LAK on r²SCAN geometries run on amorphous Ga-Zn-O with Ga:Zn = 5:1, Ga atom (neighbours O at 1.88, 1.92, 1.93 and 1.98 Å; H at 1.66 Å; nearest metal Ga at 2.80 Å; 1.66 Å from the defect) at interstitial H (charge -1; as H on metal; nearest metals Ga at 1.7 Å, Ga at 1.9 Å, Ga at 2.7 Å, Ga at 3.3 Å and Ga at 3.4 Å) (remark: such values missed their lab check; a learned potential made the glass; usually not the lowest form at this charge) finished: C_Q(⁷¹Ga) = -16.7 MHz, quadrupolar asymmetry parameter η_Q = 0.29
HSE06 on r²SCAN geometries run on amorphous In-Ga-O with In:Ga = 1:2, Ga atom (bonded to 5 O; 2.79 Å from the defect) at an O vacancy (charge +2; the missing O was bonded to 1 In and 2 Ga; nearest metals In at 2.4 Å, Ga at 2.5 Å, Ga at 2.6 Å, Ga at 2.8 Å and Ga at 3.2 Å) (remark: such values missed their lab check; a learned potential made the glass; includes a lasting rearrangement of the glass) finished: C_Q(⁷¹Ga) = -21.3 MHz
HSE06 on r²SCAN geometries run on amorphous Ga-Zn-O with Ga:Zn = 1:2, Ga atom (bonded to 4 O; 2.57 Å from the defect) at an O vacancy holding two H (charge +2; as one H on metal and a hydroxyl; the missing O was bonded to 1 Ga and 3 Zn; nearest metals Ga at 1.7 Å, Zn at 2.3 Å, Zn at 2.8 Å, Zn at 3.0 Å and Zn at 3.4 Å) (remark: such values missed their lab check; a learned potential made the glass) finished: C_Q(⁷¹Ga) = 32.8 MHz
HSE06 on r²SCAN geometries run on a-In–Ga–Zn–O with cation ratio In:Ga:Zn = 1:2:1, Ga atom (bonded to 4 O; 3.75 Å from the defect) at interstitial H (charge -1; as a hydroxyl; nearest metals Zn at 2.3 Å, Zn at 2.4 Å, Zn at 2.6 Å, Ga at 2.8 Å and Ga at 3.5 Å) (remark: such values missed their lab check; a learned potential made the glass; metals trap two of the electrons, and in HSE06 such forms are almost never as stable as charge +1; includes a lasting rearrangement of the glass) finished: C_Q(⁷¹Ga) = 16.0 MHz
LAK on r²SCAN geometries run on a-In–Ga–Zn–O with cation ratio In:Ga:Zn = 4:1:1, Ga atom (bonded to 5 O at 1.83 to 2.08 Å), non-defective cell, melt-quench realization 5 (remark: such values missed their lab check; a learned potential made the glass) finished: C_Q(⁷¹Ga) = 15.7 MHz
HSE06 on r²SCAN geometries run on amorphous Ga-Zn oxide (Ga:Zn = 1:5), Ga atom (bonded to 4 O; 3.33 Å from the defect) at interstitial H (charge -1; as a hydroxyl; nearest metals Zn at 2.3 Å, Zn at 2.4 Å, Zn at 2.5 Å, Ga at 2.5 Å and Zn at 2.7 Å) (remark: such values missed their lab check; a learned potential made the glass; metals trap two of the electrons, and in HSE06 such forms are almost never as stable as charge +1; includes a lasting rearrangement of the glass) finished: C_Q(⁷¹Ga) = -17.2 MHz
r²SCAN with semicore states run on a-In–Ga–Zn–O with cation ratio In:Ga:Zn = 3:2:1, Ga atom (bonded to 4 O at 1.83 to 1.89 Å), non-defective cell, melt-quench realization 3 (remark: such values missed their lab check; a learned potential made the glass) finished: C_Q(⁷¹Ga) = -18.6 MHz
LAK on r²SCAN geometries run on amorphous In-Ga-Zn oxide (In:Ga:Zn = 2:3:1), Ga atom (bonded to 5 O; 3.84 Å from the defect) at an O vacancy holding one H (charge -1; as H on metal; the missing O was bonded to 1 In, 1 Ga and 1 Zn; nearest metals In at 1.8 Å, Zn at 2.1 Å, Ga at 2.3 Å, In at 3.2 Å and In at 3.3 Å) (remark: such values missed their lab check; a learned potential made the glass; it may ionize in a larger cell; metals trap two of the electrons, and in HSE06 such forms are almost never as stable as charge +1; includes a lasting rearrangement of the glass) finished: C_Q(⁷¹Ga) = -11.7 MHz